{"compound": "monoclinic ordered Al0.25In0.75P0.75As0.25", "space_group": "Pm", "method": "GGA-PBEsol", "shear modulus (Hill average) [GPa]": 32.79, "Young's modulus (Hill average) [GPa]": 84.75, "Poisson's ratio (Hill average)": 0.292, "Vickers hardness (empirical estimate) [GPa]": 4.951, "longitudinal speed of sound in a polycrystal [km/s]": 4.961}